formula, symmetry, method, bulk modulus [GPa]
Cd6Se5Te, P3m1, DFT-PBEsol, 49
Mn6Ga2CN, P4/mmm, DFT-PBE, 220